transition-state theory on r²SCAN+rVV10 (no better than guessing on published processes) run on bare Cu(111) versus amorphous Al2O3 with 7.2 F per nm², initial uptake of tetrakis(tert-butoxo)hafnium with no inhibitor, precursor at 10 Pa (remark: this method missed its lab check on sticking probabilities; first steps on ideal surfaces, not a film's selectivity; one patch of a glass that a learned potential made; the slab has a lower form; this approach missed its lab check on selectivity; uptake on fluorinated Al2O3 may be too high) finished: base-10 logarithm of the ratio of the uptake rate on Cu(111) to that on fluorinated Al2O3 at 150 °C = 0.0, base-10 logarithm of the ratio of the uptake rate on Cu(111) to that on fluorinated Al2O3 at 250 °C = -1.0